Simulation summary

When the reaction HBr* → Br* + H* on Mo(110) precovered with 6.2 Br per nm² (1.12 nm² cell) is calculated with rev-vdW-DF2 (remark: the saddle is mainly another motion than the bond's breaking), the stretched Br-H bond length in the TS geometry (bond breaking) is 1.47 Å, the magnitude of the imaginary vibrational wavenumber at the saddle point, slab kept rigid is 238 1/cm, the net Bader charge of the adsorbate at the transition state is -0.01 e and the zero-point energy contribution to the forward activation barrier is -0.03 eV.